Simulation summary

Q: What does DFT (r2SCAN) give for a Ga atom (bonded to 4 O; 3.09 Å from the defect) at interstitial H (charge -1; as H on metal; nearest metals Zn at 1.7 Å, Ga at 1.7 Å, Ga at 3.1 Å, In at 3.4 Å and In at 3.4 Å) in amorphous InGaZnO4 (a-InGaZnO4) (remark: such values missed their lab check; a learned potential made the glass; usually not the lowest form at this charge; includes a lasting rearrangement of the glass)?
A: The C_Q(⁷¹Ga) is -15.5 MHz and the η (EFG) is 0.42.